With DD-RSH-CAM, we obtain for Al$_{\mathrm{i}}$ in sinoite (Si$_{2}$ON$_{2}$) a shortest Al–N bond length, q = +3 of 2.06 angstrom, a shortest Al–O bond length, q = +2 of 2.00 angstrom, a shortest Al–O bond length, q = +1 of 2.19 angstrom, a shortest Al–O bond length, q = -2 of 1.72 angstrom and a shortest Al–O bond length, q = -3 of 1.73 angstrom.
With LDA, we obtain for P42/nmc tetragonal HfO$_{2}$ containing 6.25% tin on the metal sites (clamped to the polar phase's (111) plane at +2% biaxial strain, in its own lowest orientation, one quasi-random Hf30Sn2O64 cell) (remark: not checked against measurements; the tetragonal cell is distorted, and is tetragonal only on average) an average high-frequency dielectric constant ε$_{∞}$ of 5.11.